DFT results

LiZnSb in F-43m / HSE06+D3 / volume 20 Å³/atom